Calculated properties

bare (110) face of tungsten, reaction [C2H5O]* + Ru(tmm)(CO)3 → [C2H5O]Ru(tmm)(CO)2* + CO (Ru(tmm)(CO)3 = tricarbonyl(trimethylenemethane)ruthenium) at a full inhibitor layer of ethanol (bound by EtOH → C2H5O* + ½ H2; 6.7 per nm²), less one molecule per cell,, 1.48 nm² surface unit cell, gas-phase pressure of 10 Pa
functional: transition-state theory on optB88-vdW//r2SCAN+rVV10
remark: not checked against measurements; from a constrained structure, not a true saddle; the final products' energy is unknown; the reference layer relaxed to a lower form; with estimated vibrations
log10(r_net / s⁻¹) per site at 150 °C, competing reactions neglected: -48.7
log10(r_net / s⁻¹) per site at 250 °C, competing reactions neglected: -40.1
log10(r_net / s⁻¹) per site at 350 °C, competing reactions neglected: -34.1

clean TiN(100), reaction [C5H7O2]* + TiCl4 → Cl* + [C5H7O2]TiCl3* at a full inhibitor layer of acetylacetone (enol) (bound by Hacac → C5H7O2* + ½ H2; 3.4 per nm²), 1.78 nm² surface unit cell, gas-phase pressure of 10 Pa
functional: transition-state theory on optB88-vdW//r2SCAN+rVV10
remark: not checked against measurements; from a constrained structure, not a true saddle; in the adsorbed product the ligand only bridges to the surface; other bonds change too; the adsorbed precursor is ionized, so this holds only at about one per cell; the product can fall back, so it assumes a further step that takes 1 s; the top may be a constrained point on the way into the layer; with estimated vibrations
log10(r_net / s⁻¹) per site at 150 °C, competing reactions neglected: -13.2
log10(r_net / s⁻¹) per site at 250 °C, competing reactions neglected: -10.9
log10(r_net / s⁻¹) per site at 350 °C, competing reactions neglected: -10.7

a-HfO₂ (6.7 OH/nm²), reaction [C2H5S]* + Hf(NMe2)4 → NMe2* + [C2H5S]Hf(NMe2)3 (Hf(NMe2)4 = tetrakis(dimethylamido)hafnium) at a full inhibitor layer of ethanethiol (bound by EtSH + OH* → C2H5S* + H2O; 3.3 per nm²), 1.19 nm² surface unit cell, gas-phase pressure of 10 Pa
functional: transition-state theory on ωB97M-V//r2SCAN+rVV10
remark: not checked against measurements; from a constrained structure, not a true saddle; in the adsorbed product the ligand only bridges to the surface; one patch of a glass that a learned potential made; the products lie above the transition state; with estimated vibrations
log10(r_net / s⁻¹) per site at 150 °C, competing reactions neglected: -5.8
log10(r_net / s⁻¹) per site at 250 °C, competing reactions neglected: -6.2
log10(r_net / s⁻¹) per site at 350 °C, competing reactions neglected: -6.4

bare (0001) face of ruthenium, reaction HfCp(NMe2)3 → C11H22HfN3* + H* (by C-H scission; HfCp(NMe2)3 = (cyclopentadienyl)tris(dimethylamido)hafnium) at a full inhibitor layer of methanethiol (bound by MeSH → CH3S* + ½ H2; 6.3 per nm²), 1.57 nm² surface unit cell, gas-phase pressure of 10 Pa
functional: transition-state theory on r2SCAN+rVV10
remark: not checked against measurements; a product has no bond to the surface, and might desorb; an unconfirmed saddle; assumes that the H is carried off; the inhibitors move aside, over an unknown barrier; with estimated vibrations
log10(r_net / s⁻¹) per site at 150 °C, competing reactions neglected: -17.3
log10(r_net / s⁻¹) per site at 250 °C, competing reactions neglected: -15.3
log10(r_net / s⁻¹) per site at 350 °C, competing reactions neglected: -14.0

a-SiO₂ (4.1 OH/nm²), reaction [C7H17NO2Si]H* + HfCl4 → [C7H17NO2Si]HfCl3* + HCl at a full inhibitor layer of (3-aminopropyl)triethoxysilane (bound by APTES + H* → SiC7H18NO2* + C2H6O; 1.4 per nm²), less one molecule per cell,, 1.45 nm² surface unit cell, gas-phase pressure of 10 Pa
functional: transition-state theory on rev-vdW-DF2//r2SCAN+rVV10
remark: not checked against measurements; no saddle was found; one patch of a glass that a learned potential made; the products lie above the transition state; the slab has a lower form; with estimated vibrations
log10(r_net / s⁻¹) per site at 150 °C, competing reactions neglected: -14.1
log10(r_net / s⁻¹) per site at 250 °C, competing reactions neglected: -9.0
log10(r_net / s⁻¹) per site at 350 °C, competing reactions neglected: -6.8

a-Al₂O₃ (7.2 OH/nm²), reaction O-H* + RuCpEt(CO)2 → O-Ru(C5H5)(CO)2* + C2H6 (RuCpEt(CO)2 = dicarbonyl(cyclopentadienyl)(ethyl)ruthenium), 1.11 nm² surface unit cell, gas-phase pressure of 10 Pa
functional: transition-state theory on ωB97M-V//r2SCAN+rVV10
remark: r2SCAN+rVV10 missed its lab check on sticking probabilities; includes a surface proton's move; one patch of a glass that a learned potential made; the saddle may be that of another motion; the slab has a lower form; with estimated vibrations
log10(r_net / s⁻¹) per site at 150 °C, competing reactions neglected: -10.5
log10(r_net / s⁻¹) per site at 250 °C, competing reactions neglected: -8.9
log10(r_net / s⁻¹) per site at 350 °C, competing reactions neglected: -7.7
log10(r_net / s⁻¹) per site at 450 °C, competing reactions neglected: -6.9

H-passivated Si(100)-2×1 with each dimer atom bonded to one H, reaction MoCl5 → MoCl5* (in which the surface's Si-Si bond parts), 1.18 nm² surface unit cell, gas-phase pressure of 10 Pa
functional: transition-state theory on HSE06-D3(BJ)//r2SCAN+rVV10
remark: r2SCAN+rVV10 missed its lab check on sticking probabilities; a spin crossing wasn't calculated; a structure isn't fully relaxed; other bonds change too; the product can fall back, so it assumes a further step that takes 1 s; with estimated vibrations
log10(r_net / s⁻¹) per site at 150 °C, competing reactions neglected: -3.8
log10(r_net / s⁻¹) per site at 250 °C, competing reactions neglected: -5.7
log10(r_net / s⁻¹) per site at 350 °C, competing reactions neglected: -6.9
log10(r_net / s⁻¹) per site at 450 °C, competing reactions neglected: -7.8

β-Si3N4(0001) with 6.0 OH and 6.0 NH per nm², reaction O-H* + Ru(PhEt)(Et-chd) → O-Ru(Et-chd)(PhEt·H)* (Ru(PhEt)(Et-chd) = (1-ethyl-1,4-cyclohexadiene)(ethylbenzene)ruthenium), 1.50 nm² cell, gas at 10 Pa
functional: transition-state theory on optB88-vdW//r2SCAN+rVV10
remark: r2SCAN+rVV10 missed its lab check on sticking probabilities; a lower path may exist; the product can fall back, so it assumes a further step that takes 1 s; the slab has a lower form; with estimated vibrations
log10(r_net / s⁻¹) per site at 150 °C, competing reactions neglected: -12.8
log10(r_net / s⁻¹) per site at 250 °C, competing reactions neglected: -13.5
log10(r_net / s⁻¹) per site at 350 °C, competing reactions neglected: -13.9
log10(r_net / s⁻¹) per site at 450 °C, competing reactions neglected: -14.2

a-TiO₂ (4.1 OH/nm²), reaction C5H13O3Si* + H2O → C5H14O3Si + OH* at a full inhibitor layer of trimethoxy(propyl)silane (bound by Si(nPr)(OMe)3 + H* → SiC5H13O2* + CH4O; 2.0 per nm²), 1.46 nm² surface unit cell, gas-phase pressure of 10 Pa
functional: transition-state theory on ωB97M-V//r2SCAN+rVV10
remark: r2SCAN+rVV10 missed its lab check on layers' densities and losses; one patch of a glass that a learned potential made; the loss may only thin the layer; the reference surface relaxed to a lower form; with estimated vibrations
log10(r_net / s⁻¹) per site at 150 °C, competing reactions neglected: -10.1
log10(r_net / s⁻¹) per site at 250 °C, competing reactions neglected: -6.7
log10(r_net / s⁻¹) per site at 350 °C, competing reactions neglected: -4.4
log10(r_net / s⁻¹) per site at 450 °C, competing reactions neglected: -3.0

a-InGaZnO₄ (6.9 OH/nm²), reaction C6H6N* + H* → aniline at a full inhibitor layer of aniline (bound by aniline + OH* → C6H6N* + H2O; 4.3 per nm²), simulation cell cross-section 1.16 nm²
functional: transition-state theory on HSE06-D3(BJ)//r2SCAN+rVV10
remark: r2SCAN+rVV10 missed its lab check on layers' densities and losses; one patch of a glass that a learned potential made; the loss may only thin the layer; the slab has a lower form
log10(r_net / s⁻¹) per site at 150 °C, competing reactions neglected: -4.5
log10(r_net / s⁻¹) per site at 250 °C, competing reactions neglected: -1.1
log10(r_net / s⁻¹) per site at 350 °C, competing reactions neglected: 1.3
log10(r_net / s⁻¹) per site at 450 °C, competing reactions neglected: 3.0

bare (110) face of molybdenum, reaction SiH3(NiPr2) → C6H16NSi* + H* (by C-H scission; SiH3(NiPr2) = (diisopropylamino)silane), 1.12 nm² surface unit cell, gas-phase pressure of 10 Pa
functional: transition-state theory on optB88-vdW//r2SCAN+rVV10
remark: r2SCAN+rVV10 missed its lab check on sticking probabilities; assumes that the H is carried off; with estimated vibrations
log10(r_net / s⁻¹) per site at 150 °C, competing reactions neglected: 3.8
log10(r_net / s⁻¹) per site at 250 °C, competing reactions neglected: 4.3
log10(r_net / s⁻¹) per site at 350 °C, competing reactions neglected: 4.3
log10(r_net / s⁻¹) per site at 450 °C, competing reactions neglected: 4.2

bare (111) face of copper, reaction Hf(NEtMe)4 → Hf(NEtMe)3* + NEtMe* (Hf(NEtMe)4 = tetrakis(ethylmethylamido)hafnium) at a full inhibitor layer of 3-hexyne (bound by hexyne → C6H9* + ½ H2; 2.7 per nm²), 1.48 nm² surface unit cell, gas-phase pressure of 10 Pa
functional: transition-state theory on optB88-vdW//r2SCAN+rVV10
remark: not checked against measurements; an unconfirmed saddle; the product can fall back, so it assumes a further step that takes 1 s; with estimated vibrations
log10(r_net / s⁻¹) per site at 150 °C, competing reactions neglected: -25.3
log10(r_net / s⁻¹) per site at 250 °C, competing reactions neglected: -23.1
log10(r_net / s⁻¹) per site at 350 °C, competing reactions neglected: -22.0

amorphous WO₃ with 4.1 × 10¹⁴ OH/cm² (model of W native oxide), reaction SiMe3(NMe2) → SiMe3* + NMe2* (SiMe3(NMe2) = (dimethylamino)trimethylsilane), 1.46 nm² surface unit cell, gas-phase pressure of 10 Pa
functional: transition-state theory on rev-vdW-DF2//r2SCAN+rVV10
remark: this method missed its lab check on sticking probabilities; one patch of a glass that a learned potential made; the product can fall back, so it assumes a further step that takes 1 s; with estimated vibrations
log10(r_net / s⁻¹) per site at 150 °C, competing reactions neglected: -5.2
log10(r_net / s⁻¹) per site at 250 °C, competing reactions neglected: -5.6
log10(r_net / s⁻¹) per site at 350 °C, competing reactions neglected: -7.0
log10(r_net / s⁻¹) per site at 450 °C, competing reactions neglected: -8.0

clean (001) surface of C54-TiSi₂, reaction [C4H9O3P]H* + Hf(NMe2)4 → [C4H9O3P]Hf(NMe2)3* + HNMe2 (Hf(NMe2)4 = tetrakis(dimethylamido)hafnium) at a full inhibitor layer of butylphosphonic acid (bound by BuPO3H2 → PC4H10O3* + H*; 3.8 per nm²), less one molecule per cell,, 1.57 nm² surface unit cell, gas-phase pressure of 10 Pa
functional: transition-state theory on optB88-vdW//r2SCAN+rVV10
remark: not checked against measurements; a chelated product may be lower; from a constrained structure, not a true saddle; the slab has a lower form; the true top may be higher; with estimated vibrations
log10(r_net / s⁻¹) per site at 150 °C, competing reactions neglected: 1.7
log10(r_net / s⁻¹) per site at 250 °C, competing reactions neglected: 0.0
log10(r_net / s⁻¹) per site at 350 °C, competing reactions neglected: -1.1

amorphous Ta2O5 with 4.7 OH per nm², reaction O-[C5H13O2Si]* + HfCl4 → O-HfCl3* + [C5H13O2Si]Cl at a full inhibitor layer of trimethoxy(propyl)silane (bound by Si(nPr)(OMe)3 + H* → SiC5H13O2* + CH4O; 1.6 per nm²), less one molecule per cell,, 1.27 nm² cell, gas at 10 Pa
functional: transition-state theory on r2SCAN+rVV10
remark: not checked against measurements; one patch of a glass that a learned potential made; the slab has a lower form; with estimated vibrations
log10(r_net / s⁻¹) per site at 150 °C, competing reactions neglected: -16.1
log10(r_net / s⁻¹) per site at 250 °C, competing reactions neglected: -10.5
log10(r_net / s⁻¹) per site at 350 °C, competing reactions neglected: -6.9